Computed values

compound & space group & functional & plasma energy in r2SCAN, with any correction for spin-orbit coupling [eV] \\
\hline
monoclinic Hf2N3Y2 & C2/m, No. 12 & the bands' velocities (r2SCAN, with PBEsol's spin-orbit correction) & 2.56 \\
trigonal Rh3Sn2 & P-3m1, No. 164 & the bands' velocities (r2SCAN, with PBEsol's spin-orbit correction) & 4.18 \\
tetragonal GaSc2Sn3 & I41/amd, No. 141 & the bands' velocities (r2SCAN, with PBEsol's spin-orbit correction) & 4.51 \\
orthorhombic BNiTa & Cmcm, No. 63 & the bands' velocities (r2SCAN, with PBEsol's spin-orbit correction) & 3.46 \\